Calculated properties

| Crystal | Space group | System | Theory | Remark | Lowest ω_opt(Γ) (< 0 if imaginary) [cm⁻¹] |
|---|---|---|---|---|---|
| cubic RbTaF₃ | Pm-3m | under biaxial strain of -0.75% in the (001) plane | HSE06 hybrid DFT | - | 71.51 |
| hexagonal ZrCuSn | P6₃mc | - | DFT (PBEsol) | - | 90.78 |
| tetragonal TaAg₂Al₃ | P4mm | - | EAM (force field) | doubtful: it relaxed to a cell whose proportions differ from the given one's by over 8% | 40.48 |
| LaPtI | P-3m1 | +2.25% biaxial strain in the (0001) plane | MACE-MPA-0+D3(BJ) (machine-learned potential) | - | 34.25 |